Computed values

protonolysis reaction Co(CH₂CHCH₂)(CO)₃ + HN(CH₃)₂ → Co(N(CH₃)₂)(CO)₃ + CH₃CHCH₂ in the gas phase by ωB97X-D3(BJ) -> Co–C bond distance (reacting bond, first reactant) 1.99 Å, Mayer bond order (MBO) of the reactive Co–C bond in the first reactant 1.93, Hirshfeld partial charge on the Co atom of the first reactant -0.02 e, length of the reacting H–N bond in the second reactant 1.01 Å, Mayer bond index for the H-N bond that reacts in the second reactant 0.98
the transition state of the gas-phase ligand exchange Co(EtCp)2 + AlH3 → CoH(EtCp) + AlH2(EtCp), quartet path, step 1 of 2 by ωB97X-D3(BJ) -> cobalt–carbon distance for the bond that the reaction cleaves 2.20 Å, Mayer bond order for the cobalt–carbon bond that undergoes cleavage in the reaction 1.39, aluminum–hydrogen distance for the bond that the reaction cleaves 1.60 Å, Mayer bond order for the aluminum–hydrogen bond that undergoes cleavage in the reaction 0.90, Co-H bond distance (bond that forms during the reaction) 2.82 Å, MBO(Co–H) for the bond formed during the reaction 0.05